When a regular In-O bond near the interface of amorphous SiO2 on amorphous InGaZnO4 (model 2) (0.4 Å into the amorphous SiO2 from interface 1, total charge 0, reaction: among the atoms of In-O + HCl, a step that breaks In-O, In-O and In-O and forms In-O, In-O, In-Cl and Zn-O) is calculated with r2SCAN + transition-state theory with a kT/h prefactor (remark: one path at one site in one model; a more direct path may be much lower; an end point may not be fully relaxed; may include a change elsewhere in the stack; not checked against measurements), the log10 of the forward rate per second (at 125 °C) is 5.6, the log10 of the forward rate per second (at 400 °C) is 8.8, the log10 of the reverse rate per second (at 125 °C) is 5.8 and the log10 of the reverse rate per second (at 400 °C) is 9.0.